crystal, space group, case, functional, result
chalcopyrite CuBSe2, -, -, r2SCAN, "κL along a at 300 K (BTE, r2SCAN) 6.92 W/(m K); lattice thermal cond. κ_latt ∥ b (T = 300 K, r2SCAN, Boltzmann eq.) 6.92 W/(m K); κph ∥ c (300 K, BTE, r2SCAN) 7.93 W/(m K); phonon mean free path at 50% cumulative lattice thermal conductivity at 300 K (BTE, r2SCAN) 100.3 nm; directionally averaged lattice thermal conductivity κl at 300 K for a monoisotopic composition (Peierls–Boltzmann equation, r2SCAN) 7.52 W/(m K); r2SCAN BTE 4ph share of heat-carrying phonon scattering at T = 300 K 6.5 %"
TiW3N6, "P6_3/mcm, hexagonal", -, r2SCAN, mean absorption cross section per unit volume of a small sphere in water at wavelengths from 400 to 700 nm 6.5 μm² per μm³
Ru2B, P63/mmc, spin-orbit: if heavy, r2SCAN, "r2SCAN logarithmically averaged phonon energy ħω_log, with the spin-orbit coupling correction if any 28.7 meV; electron–phonon coupling constant times mean square phonon energy (r2SCAN, including any spin–orbit correction) 298 meV²"
Fe8OsBe6Si9, "Cmmm, orthorhombic", "(401) surface plane, no spin", r2SCAN, surface energy 2.32 J m⁻²
ScTi2B6, "R-3m, rhombohedral", spin-orbit: if heavy, "phonons alone in r²SCAN, at 300 K", "phonon-limited electrical resistivity at 300 K 7.15 micro-ohm cm; electronic mean free path ℓ at T = 300 K from r²SCAN, with any spin–orbit coupling correction included 19.0 nm"
Hf5Tc3O, "P4/mmm, tetragonal", -, PBEsol, volume 16.2 Å³/atom
delafossite CuAlO2, R-3m, temperature: 300, Boltzmann equation in r²SCAN+U, "mean relative phonon linewidth at 300 K (BTE, r2SCAN+U) 1.75 %; κC/(κP + κC) at T = 300 K (r2SCAN+U phonon BTE) 0.28 %"
TeO2, "P4_2/mnm, tetragonal", -, r2SCAN, net spin moment 0.00 μ_B/atom
Cr2Al4SiB2, "Cmmm, orthorhombic", -, r2SCAN, volume 12.3 Å³/atom
Y6IrO12, "R-3, rhombohedral", -, r2SCAN, "phonon mean free path at 50% cumulative lattice thermal conductivity at 300 K (BTE, r2SCAN) 45.7 nm; r2SCAN BTE 4ph share of heat-carrying phonon scattering at T = 300 K 7.0 %"
ScTi2B2N2, "R-3m, rhombohedral", spin-orbit: if heavy, r2SCAN, "minimum over directions of the phonon-limited resistivity ρ at 300 K (r2SCAN, with SOC correction if any) 15.65 micro-ohm cm; maximum-to-minimum directional resistivity ratio from r2SCAN with any spin-orbit coupling correction 5.37; phonon contribution to the electrical resistivity at 77 K (Ziman formula) 0.92 micro-ohm cm; temperature coefficient of the phonon-limited resistivity at 300 K (r2SCAN, with any spin-orbit correction) 0.500 % per K; τ_Drude (300 K, r2SCAN, SOC-corrected where applicable) 16.0 fs; ħω_p (r2SCAN, incl. any SOC correction) 3.77 eV"
BaLa2Nb2WO12, C2/c, -, r2SCAN, calculated VBM–CBM gap 4.15 eV